Calculated properties

Formula & Space group & Functional & Result \\
\hline
Zn4CuSi & P4/mmm & PET-OMat-S (machine-learned potential) & lowest optical phonon at the zone centre (negative if imaginary) 60.30 cm⁻¹ \\
tetragonal Ti$_{6}$Co$_{4}$CuAg & I4/mmm, No. 139 & DFT-PBEsol & bulk modulus 159 GPa \\